DFT results

When H2O adsorbed on a full inhibitor layer of 3-hexyne (bound by hexyne + H* → C6H11*; 2.8 per nm²) on Cu2O(100) slab with 5.6 bridge-bonded OH per nm² (native Cu oxide model) (1.43 nm² periodic slab model) is calculated with r²SCAN+rVV10, the change in the cell's dipole moment on adsorption (positive if its positive end points outward) is 0.03 e Å, the zero-point energy correction to the adsorption energy is 0.10 eV and the ΔS_ads (harmonic, 250 °C, 1 bar) is -142 J/(mol K). When tris(dimethylamino)silane adsorbed on clean (111) facet of Cu (0.88 nm² periodic slab model) is calculated with r²SCAN+rVV10, the change in the cell's dipole moment on adsorption (positive if its positive end points outward) is 0.97 e Å, the change in work function upon adsorption is -1.97 eV, the zero-point energy correction to the adsorption energy is 0.01 eV and the ΔS_ads (harmonic, 250 °C, 1 bar) is -210 J/(mol K). We ran r²SCAN+rVV10 on trichloro(cyclopentadienyl)hafnium adsorbed on amorphous SiO2 with 4.1 OH per nm² (1.45 nm² cell) (remark: one patch of a glass that a learned potential made; the slab has a lower form) and found that its change in the cell's dipole moment on adsorption (positive if its positive end points outward) is -0.07 e Å, its zero-point energy correction to the adsorption energy is 0.06 eV and its ΔS_ads (harmonic, 250 °C, 1 bar) is -213 J/(mol K). We ran r²SCAN+rVV10 on benzoic acid adsorbed on bare TiN(100) (1.16 nm² cell) and found that its change in the cell's dipole moment on adsorption (positive if its positive end points outward) is -0.26 e Å, its change in work function upon adsorption is 0.38 eV, its zero-point energy correction to the adsorption energy is -0.04 eV and its ΔS_ads (harmonic, 250 °C, 1 bar) is -201 J/(mol K). We ran r²SCAN+rVV10 on tris(dimethylamino)silane adsorbed on bare W(110) (1.13 nm² cell) and found that its change in the cell's dipole moment on adsorption (positive if its positive end points outward) is 0.98 e Å, its change in work function upon adsorption is -1.58 eV, its zero-point energy correction to the adsorption energy is 0.04 eV and its ΔS_ads (harmonic, 250 °C, 1 bar) is -261 J/(mol K). When bis(ethylcyclopentadienyl)ruthenium adsorbed on bare Mo(110) (1.12 nm² cell) is calculated with r²SCAN+rVV10 (remark: the adsorbed molecule has a nearly broken bond), the change in the cell's dipole moment on adsorption (positive if its positive end points outward) is 0.84 e Å, the change in work function upon adsorption is -1.40 eV, the zero-point energy correction to the adsorption energy is -0.30 eV and the ΔS_ads (harmonic, 250 °C, 1 bar) is -209 J/(mol K). When dichlorobis(cyclopentadienyl)hafnium adsorbed on amorphous Al2O3 with 7.2 OH per nm² (1.11 nm² cell) is calculated with r²SCAN+rVV10 (remark: one patch of a glass that a learned potential made; the slab has a lower form), the change in the cell's dipole moment on adsorption (positive if its positive end points outward) is 0.12 e Å, the zero-point energy correction to the adsorption energy is 0.05 eV and the ΔS_ads (harmonic, 250 °C, 1 bar) is -204 J/(mol K). We ran r²SCAN+rVV10 on bis(cyclopentadienyl)cobalt adsorbed on clean (0001) facet of Ru (1.01 nm² periodic slab model) and found that its change in the cell's dipole moment on adsorption (positive if its positive end points outward) is 0.74 e Å, its change in work function upon adsorption is -1.34 eV, its zero-point energy correction to the adsorption energy is -0.07 eV and its ΔS_ads (harmonic, 250 °C, 1 bar) is -170 J/(mol K). When tetrakis(dimethylamido)hafnium adsorbed on m-HfO2(-111) with surface hydroxyls present as bridging OH (2.3 nm⁻²) and terminal OH (2.3 nm⁻²) (1.31 nm² periodic slab model) is calculated with r²SCAN+rVV10, the change in the cell's dipole moment on adsorption (positive if its positive end points outward) is 0.46 e Å, the zero-point energy correction to the adsorption energy is 0.24 eV and the ΔS_ads (harmonic, 250 °C, 1 bar) is -334 J/(mol K). We ran r²SCAN+rVV10 on CF3COOH adsorbed on a-Si3N4 with 4.3 NH2/nm² and 4.3 NH/nm² (1.16 nm² periodic slab model) (remark: one patch of a glass that a learned potential made; the slab has a lower form) and found that its change in the cell's dipole moment on adsorption (positive if its positive end points outward) is -0.47 e Å, its zero-point energy correction to the adsorption energy is -0.01 eV and its ΔS_ads (harmonic, 250 °C, 1 bar) is -178 J/(mol K). When bis(ethylcyclopentadienyl)ruthenium adsorbed on a-MoO3 surface (4.1 OH nm⁻²) representing the native oxide of molybdenum (1.46 nm² periodic slab model) is calculated with r²SCAN+rVV10 (remark: an electron probably moves on adsorption; its electronic state is in doubt; one patch of a glass that a learned potential made; the adsorbed molecule is an ion), the change in the cell's dipole moment on adsorption (positive if its positive end points outward) is 1.24 e Å, the zero-point energy correction to the adsorption energy is 0.03 eV and the ΔS_ads (harmonic, 250 °C, 1 bar) is -168 J/(mol K). We ran r²SCAN+rVV10 on 3-hexyne adsorbed on H/Si(100)-(2×1) at one H per dimer atom (1.18 nm² periodic slab model) and found that its change in the cell's dipole moment on adsorption (positive if its positive end points outward) is 0.06 e Å, its zero-point energy correction to the adsorption energy is 0.02 eV and its ΔS_ads (harmonic, 250 °C, 1 bar) is -155 J/(mol K).